According to hybrid DFT (HSE06), Ni_Mg in MgO (charge -1, spin 1/2, about D2h symmetry, nucleus: Mg with 6 O at 2.05 to 2.11 Å, 4.2 Å from the atom with the most spin, mean of 2 alike) (remark: the isotropic part lacks core polarization) has a ²⁵Mg principal hyperfine coupling constant of smallest magnitude of -1.49 MHz, a magnesium-25 hyperfine interaction along the principal axis of second-strongest coupling of -1.49 MHz and a principal value of A(²⁵Mg) with the greatest magnitude of -1.99 MHz.